| Compound | System | Method | Remark | E_act vs. separately adsorbed reactants [eV] |
|---|---|---|---|---|
| reaction RuCp2* + O* → Ru(cyclo[CCHCHCHCH])(Cp)* + OH* on Ru(0001) precovered with 5.0 O per nm² | cell cross-section 1.59 nm^2 | RPBE//rev-vdW-DF2 | only an estimate, as no saddle converged | 1.19 |